DFT results

Formula & System & Method & Remark & Result \\
\hline
melt-quenched amorphous InGaZnO$_{4}$ (quench rate 3 K/ps) & O atom (bonded to 4 In; to 4 In and 1 Zn without the defect; 3.54 Å from the defect) at interstitial H (charge -1; as a hydroxyl; nearest metals Ga at 2.3 Å, Ga at 2.5 Å, In at 2.7 Å, In at 2.9 Å and Ga at 2.9 Å) & r2SCAN meta-GGA & not checked against measurements; a learned potential made the glass; it may ionize in a larger cell; metals trap two of the electrons, and in HSE06 such forms are almost never as stable as charge +1; includes a lasting rearrangement of the glass; without the cell's charged background, about 0.2 eV higher per unit of positive charge; with the core hole its sign may differ & initial-state O 1s binding-energy shift (relative to its element's mean in the defect-free film) -0.01 eV; initial-state O 1s binding-energy shift (relative to the same atom without the defect) -0.04 eV \\
In-Ga-Zn oxide (amorphous, 3:1:2 metal atomic ratio) & O atom (bonded to 2 In and 1 Zn; to 3 In and 1 Zn without the defect; 3.02 Å from the defect) at interstitial H (charge -1; as a hydroxyl; nearest metals In at 2.6 Å, In at 2.6 Å, Ga at 2.7 Å, Zn at 2.8 Å and In at 3.1 Å) & r2SCAN meta-GGA & not checked against measurements; a learned potential made the glass; it may ionize in a larger cell; metals trap two of the electrons, and in HSE06 such forms are almost never as stable as charge +1; without the cell's charged background, about 0.2 eV higher per unit of positive charge; with the core hole its sign may differ & initial-state O 1s binding-energy shift (relative to its element's mean in the defect-free film) -1.03 eV; initial-state O 1s binding-energy shift (relative to the same atom without the defect) -0.64 eV \\
In-Ga-Zn oxide (amorphous, 1:1:4 metal atomic ratio) & O atom (bonded to 1 Ga and 2 Zn; 3.13 Å from the defect) at interstitial H (charge -1; as H on metal; nearest metals Zn at 1.7 Å, Zn at 1.8 Å, Zn at 2.4 Å, Zn at 2.6 Å and Zn at 2.6 Å) & r2SCAN meta-GGA & not checked against measurements; a learned potential made the glass; usually not the lowest form at this charge; without the cell's charged background, about 0.2 eV higher per unit of positive charge; with the core hole its sign may differ & initial-state O 1s binding-energy shift (relative to its element's mean in the defect-free film) 0.06 eV; initial-state O 1s binding-energy shift (relative to the same atom without the defect) -0.18 eV \\
In-Ga-Zn oxide (amorphous, 10:1:1 metal atomic ratio) & interstitial H (charge -1) & r2SCAN meta-GGA & not checked against measurements; a learned potential made the glass; without the cell's charged background, about 0.2 eV higher per unit of positive charge; with the core hole its sign may differ; some sites include a lasting rearrangement of the glass; most sites probably have a lower form & initial-state O 1s binding-energy shift (averaged over the O within 4 Å of the defect, relative to the same atoms without it, mean over 15 sites) -0.08 eV; initial-state O 1s binding-energy shift (averaged over the O within 4 Å of the defect, relative to the same atoms without it, lowest of 15 sites) -0.25 eV; initial-state O 1s binding-energy shift (averaged over the O within 4 Å of the defect, relative to the same atoms without it, highest of 15 sites) 0.09 eV \\
amorphous In-Ga mixed oxide with a molar In-to-Ga ratio of 3:1 & O atom (bonded to 3 In; 3.05 Å from the defect) at interstitial H (charge -1; as H on metal; nearest metals Ga at 1.7 Å, In at 1.7 Å, Ga at 2.6 Å, In at 2.9 Å and In at 3.4 Å) & r2SCAN meta-GGA & not checked against measurements; a learned potential made the glass; usually not the lowest form at this charge; includes a lasting rearrangement of the glass; without the cell's charged background, about 0.2 eV higher per unit of positive charge; with the core hole its sign may differ & initial-state O 1s binding-energy shift (relative to its element's mean in the defect-free film) -0.25 eV; initial-state O 1s binding-energy shift (relative to the same atom without the defect) 0.03 eV \\
In-Ga-Zn oxide (amorphous, 1:1:2 metal atomic ratio) & O atom (bonded to 1 Ga and 3 Zn; 3.04 Å from the defect) at interstitial H (charge -1; as a hydroxyl; nearest metals Zn at 2.5 Å, Zn at 2.5 Å, Zn at 2.6 Å, Ga at 2.7 Å and In at 2.8 Å) & r2SCAN meta-GGA & not checked against measurements; a learned potential made the glass; metals trap two of the electrons, and in HSE06 such forms are almost never as stable as charge +1; includes a lasting rearrangement of the glass; without the cell's charged background, about 0.2 eV higher per unit of positive charge; with the core hole its sign may differ & initial-state O 1s binding-energy shift (relative to its element's mean in the defect-free film) -0.05 eV; initial-state O 1s binding-energy shift (relative to the same atom without the defect) 0.04 eV \\
In-Ga-Zn oxide (amorphous, 3:1:1 metal atomic ratio) & O atom (bonded to 4 In; 2.79 Å from the defect) at interstitial H (charge -1; as H on metal; nearest metals Zn at 1.7 Å, In at 1.9 Å, Zn at 2.3 Å, In at 2.7 Å and In at 3.3 Å) & r2SCAN meta-GGA & not checked against measurements; a learned potential made the glass; usually not the lowest form at this charge; includes a lasting rearrangement of the glass; without the cell's charged background, about 0.2 eV higher per unit of positive charge; with the core hole its sign may differ & initial-state O 1s binding-energy shift (relative to its element's mean in the defect-free film) 0.04 eV; initial-state O 1s binding-energy shift (relative to the same atom without the defect) -0.16 eV \\
amorphous In-Zn oxide (In:Zn = 1:3) & O atom (bonded to 1 In and 3 Zn; 3.26 Å from the defect) at an O vacancy holding one H (charge -1; as H on metal; the missing O was bonded to 1 In and 3 Zn; nearest metals Zn at 1.5 Å, Zn at 1.8 Å, In at 2.0 Å, Zn at 2.5 Å and Zn at 3.1 Å) & r2SCAN meta-GGA & not checked against measurements; a learned potential made the glass; it may ionize in a larger cell; metals trap two of the electrons, and in HSE06 such forms are almost never as stable as charge +1; without the cell's charged background, about 0.2 eV higher per unit of positive charge; with the core hole its sign may differ & initial-state O 1s binding-energy shift (relative to its element's mean in the defect-free film) -0.02 eV; initial-state O 1s binding-energy shift (relative to the same atom without the defect) -0.16 eV \\
In-Ga-Zn oxide (amorphous, 1:3:2 metal atomic ratio) & O atom (bonded to 3 Ga; 3.29 Å from the defect) at interstitial H (charge -1; as a hydroxyl; nearest metals Ga at 2.5 Å, Zn at 2.5 Å, Ga at 2.6 Å, In at 3.0 Å and Zn at 3.4 Å) & r2SCAN meta-GGA & not checked against measurements; a learned potential made the glass; metals trap two of the electrons, and in HSE06 such forms are almost never as stable as charge +1; without the cell's charged background, about 0.2 eV higher per unit of positive charge; with the core hole its sign may differ & initial-state O 1s binding-energy shift (relative to its element's mean in the defect-free film) 0.58 eV; initial-state O 1s binding-energy shift (relative to the same atom without the defect) 0.00 eV \\
In-Ga-Zn oxide (amorphous, 4:2:3 metal atomic ratio) & O atom (bonded to 1 In, 1 Ga and 1 Zn; 3.06 Å from the defect) at interstitial H (charge -1; as H on metal; nearest metals In at 1.9 Å, Ga at 2.0 Å, Ga at 2.1 Å, Ga at 2.8 Å and Zn at 3.4 Å) & r2SCAN meta-GGA & not checked against measurements; a learned potential made the glass; usually not the lowest form at this charge; without the cell's charged background, about 0.2 eV higher per unit of positive charge; with the core hole its sign may differ & initial-state O 1s binding-energy shift (relative to its element's mean in the defect-free film) -0.17 eV; initial-state O 1s binding-energy shift (relative to the same atom without the defect) -0.05 eV \\
non-crystalline Ga$_{2}$O$_{3}$ & O atom (bonded to 3 Ga; 2.89 Å from the defect) at an O vacancy holding one H (charge +1; as H on metal; the missing O was bonded to 3 Ga; nearest metals Ga at 1.7 Å, Ga at 2.5 Å, Ga at 2.6 Å, Ga at 3.6 Å and Ga at 3.6 Å) & r2SCAN meta-GGA & not checked against measurements; a learned potential made the glass; includes a lasting rearrangement of the glass; without the cell's charged background, about 0.2 eV higher per unit of positive charge; with the core hole its sign may differ & initial-state O 1s binding-energy shift (relative to its element's mean in the defect-free film) 0.59 eV; initial-state O 1s binding-energy shift (relative to the same atom without the defect) -0.24 eV \\
In-Ga-Zn oxide (amorphous, 1:2:1 metal atomic ratio) & O atom (bonded to 1 In and 2 Zn; 2.83 Å from the defect) at an O vacancy holding two H (charge 0; as two H on metals; the missing O was bonded to 1 Ga and 3 Zn; nearest metals Zn at 1.7 Å, Zn at 1.9 Å, Zn at 1.9 Å, Ga at 2.4 Å and In at 3.5 Å) & r2SCAN meta-GGA & not checked against measurements; a learned potential made the glass; includes a lasting rearrangement of the glass; with the core hole its sign may differ & initial-state O 1s binding-energy shift (relative to its element's mean in the defect-free film) -0.38 eV; initial-state O 1s binding-energy shift (relative to the same atom without the defect) 0.35 eV \\